With ωB97X-D3(BJ), we obtain for the gas-phase formation of In(SiCl3)Cl2 and SiCl4 from InCl3 and Si2Cl6 by silylation a reacting In-Cl bond length in reactant 1 of 2.28 Å, a Mayer bond order of the reacting In-Cl bond in the first reactant of 1.06, a Hirshfeld atomic charge on indium in reactant 1 of 0.67 e, a length of the Si-Si bond of the second reactant that undergoes reaction of 2.31 Å, a Mayer bond order of the reacting Si–Si bond in the second reactant of 0.90 and a Hirshfeld partial charge on Si at the reaction site of the second reactant of 0.24 e.